Computed values

Formula & Symmetry & System & Theory & Remark & Result \\
\hline
interstitial H near the interface of amorphous HfO2 on monolayer WSe2 & - & 0.4 Å into the monolayer WSe2 from interface 2, bonded to 1 O at charge +1, bonded to 2 Hf at charge -1 & HSE06+D3(BJ) & one site in one model; a metastable level; its depth differs with its charge; this method missed its lab check; includes rebonding & vertical 0 → -1 transition level above the valence band maximum of monolayer WSe$_2$ 1.51 eV; structural relaxation energy after vertical charging, q = 0 to q = -1 1.42 eV; configuration-coordinate difference ΔQ between the 0 and -1 charge states 13.6 amu^½ Å \\
amorphous Ga-Zn oxide (Ga:Zn = 2:1) & - & O atom (bonded to 3 Ga; 3.46 Å from the defect) at an O vacancy holding two H (charge +2; as one H on metal and a hydroxyl; the missing O was bonded to 2 Ga and 2 Zn; nearest metals Ga at 1.7 Å, Ga at 2.3 Å, Zn at 2.4 Å, Zn at 2.5 Å and Ga at 3.5 Å) & r²SCAN & not checked against measurements; a learned potential made the glass; without the cell's charged background, about 0.2 eV higher per unit of positive charge; with the core hole its sign may differ & initial-state ΔBE(O 1s) vs. the O mean in the defect-free film 0.51 eV; initial-state O 1s core-level binding energy shift relative to the same atom in the defect-free structure 0.10 eV \\
Si–N bond cleavage in Si(CH$_3$)(NH$_2$)$_2$-NHSiH$_3$ (a cluster model of SiCN) by H$_2$F$_3$⁻ in aqueous solution & - & microsolvated by 3 extra waters, 1 mol/L etchant, associative route & ωB97M-V/SMD//B3LYP-D4 & this method missed its lab check & free energy of the pre-reaction complex with respect to the isolated reactants at 25 °C -12.7 kJ/mol; G$_{rel}$ of the 1st TS (forming Si–F bond, 25 °C, zero at separated reactants) 10.6 kJ/mol; ΔG(INT1, adduct) at 25 °C relative to separated reactants -39.9 kJ/mol; G$_{rel}$ of the 2nd TS (2 H transfers, T = 25 °C, zero at isolated reactants) -22.5 kJ/mol; second-intermediate free energy referenced to the free reactants (adduct, 25 °C) -46.4 kJ/mol; ΔG(TS3, Si–F formation) vs. separated reactants at 25 °C -10.9 kJ/mol \\
InAlP2 & P-4m2 & interstitial N & HSE06 & a lower state may be missing; this method missed its lab check & maximum stable charge state, q$_{max}$ 1 e; lowest value of q among the stable charge states -1 e \\
the gas-phase ligand exchange Ni(tmeda)Cl2 + SiH3N(CH3)2 → Ni(N(CH3)2)(tmeda)Cl + SiH3Cl & - & tmeda: tetramethylethylenediamine & collision-limit rate theory on PW6B95-D3(BJ)//ωB97X-D3(BJ) & not checked against measurements; no saddle was found, and the real rate may be far lower & common logarithm of an upper bound on the second-order rate coefficient in cm³ molecule⁻¹ s⁻¹ at 100 °C in the infinite-pressure limit -25.2; common logarithm of an upper bound on the second-order rate coefficient in cm³ molecule⁻¹ s⁻¹ at 200 °C in the infinite-pressure limit -22.1; common logarithm of an upper bound on the second-order rate coefficient in cm³ molecule⁻¹ s⁻¹ at 300 °C in the infinite-pressure limit -20.0; common logarithm of an upper bound on the second-order rate coefficient in cm³ molecule⁻¹ s⁻¹ at 400 °C in the infinite-pressure limit -18.5 \\
amorphous indium gallium oxide with an atomic In:Ga ratio of 1:1 & - & In atom (with a share of the trapped electrons; neighbours O at 2.15, 2.18, 2.20 and 2.47 Å; nearest metal Ga at 2.70 Å; 2.86 Å from the defect) at interstitial H (charge -1; as a hydroxyl; nearest metals Ga at 2.3 Å, Ga at 2.5 Å, In at 2.6 Å, Ga at 2.6 Å and In at 2.9 Å) & r²SCAN & a learned potential made the glass; metals trap two of the electrons, and in HSE06 such forms are almost never as stable as charge +1; includes a lasting rearrangement of the glass & increase in s-electron count within the atomic sphere relative to the same atom without the defect 0.12 \\
gaseous SnCl3(NSi2H6) & - & name: trichloro(disilylamido)tin & binary-encounter-Bethe (BEB) theory on G0W0 levels//ωB97X-D3(BJ) & not checked against measurements & Maxwellian EII rate coefficient at kT_e = 2 eV 3.9e-16 m³/s; Maxwellian EII rate coefficient at kT_e = 3 eV 4e-15 m³/s; Maxwellian EII rate coefficient at kT_e = 5 eV 3e-14 m³/s; Maxwellian EII rate coefficient at kT_e = 10 eV 1.7e-13 m³/s \\
O_i in a-In-Zn-O (In:Zn = 5:1) & - & at a site where it rests at charge 0 as a peroxide ion, with O bonded to In at 2.31 Å, In at 2.36 Å, In at 2.42 Å, and O bonded to Zn at 2.06 Å, In at 2.20 Å, In at 2.39 Å & HISS & a learned potential made the glass; not checked against measurements, and a related check on crystals missed; a single hole may be bound too weakly; one site in one model; a lower form of another sort isn't counted & effective U of the defect -1.51 eV \\
amorphous indium zinc oxide with an atomic In:Zn ratio of 1:2 & - & O atom (neighbours Zn at 1.96 Å (which has 5 O), Zn at 1.97 Å (4 O), In at 2.13 Å (6 O), In at 2.25 Å (6 O)), sample 5, generated by quenching, no defect introduced, smeared by 1 eV, energy axis anchored to the peak position measured for ZnO & r2SCAN with a full core hole & such values missed their lab check; a learned potential made the glass & oxygen K-edge photoabsorption onset (defined by σ reaching 0.25 Mb) 531.80 eV; centre of gravity of the oxygen K-edge X-ray absorption spectrum over 528–548 eV 538.64 eV; photon energy of the 1st of 3 absorption maxima at the oxygen K edge 534.4 eV; absorption peak position E$_{peak}$ at the O K edge (peak 2 of 3) 536.4 eV; O K-edge photoabsorption peak location (no. 3 of 3) 541.9 eV \\
hydroxylated m-HfO$_2$ ($\bar{1}$11) bearing 2.3 on-top OH/nm² and 2.3 bridge-bonded OH/nm² & - & recoil ejection of H from the surface, individual trajectory of hydrogen recoiling perpendicularly outward from the very top of the slab, initial kinetic energy 5.892 eV, 1 H–O bond to the surface, 0 K, 1.31 nm² cell & r2SCAN molecular dynamics & - & local moment μ_H (within atomic spheres, t = 1.69 fs) 0.00 μB; local moment μ_H (within atomic spheres, t = 3.93 fs) 0.00 μB; local moment μ_H (within atomic spheres, t = 8.69 fs) 0.33 μB; local moment μ_H (within atomic spheres, t = 16.61 fs) 0.38 μB; local moment μ_H (within atomic spheres, t = 24.5 fs) 0.38 μB \\
amorphous oxide with a metal composition of In:Ga:Zn = 3:2:1 & - & O atom (bonded to 2 In, 1 Ga and 1 Zn; 2.76 Å from the defect) at an O vacancy holding one H (charge -1; as H on metal; the missing O was bonded to 1 In, 1 Ga and 1 Zn; nearest metals In at 1.9 Å, Ga at 2.0 Å, Zn at 2.4 Å, In at 2.5 Å and Ga at 3.0 Å) & HSE06 on r2SCAN geometries & such values missed their lab check; a learned potential made the glass; it may ionize in a larger cell; metals trap two of the electrons, and in HSE06 such forms are almost never as stable as charge +1; includes a lasting rearrangement of the glass & nuclear quadrupole coupling constant C_Q of ¹⁷O -3.13 MHz \\
breaking of the Si-O bond of Si(NH$_2$)$_2$(OH)-OSiH$_3$ by HF together with HCl in water (silicon oxynitride cluster model) & - & 3 extra explicit H2O, [preassociated etchant] = 1 M, associative mechanism & r2SCAN-D4/SMD//B3LYP-D4 & this method missed its lab check & free energy of the pre-reaction complex with respect to the isolated reactants at 25 °C -26.4 kJ/mol; free energy of TS1 (Si–F formation with H transfer) relative to the isolated reactants at 25 °C -11.5 kJ/mol; ΔG(INT1, adduct) at 25 °C relative to separated reactants -66.6 kJ/mol; second-intermediate free energy referenced to the free reactants (adduct, 25 °C) -50.0 kJ/mol; ΔG(separated reactants → TS3) at 25 °C with 3 H transfers in TS3 -51.5 kJ/mol; ΔG(separated reactants → adduct IM3) at 25 °C -103.4 kJ/mol \\